Computed values

| Formula | System | Method | Remark | C 1s core-level binding energy (CLBE, from the surface's pre-adsorption vacuum level, aligned to one measured peak) [eV] |
|---|---|---|---|---|
| hydroxylated m-HfO2(001) at a bridging OH coverage of 7.6 nm⁻² | C atom (bonded to H, 2 C and Hf) of intact adsorbed HfCp(NMe2)3, coverage 0.95 per nm² | r²SCAN ΔSCF on r²SCAN+rVV10 geometries | its lab check passed, but had no case like this; partly dissociated, with a bond stretched by over 18%; at best metastable, as a reacted form is lower | 288.62 |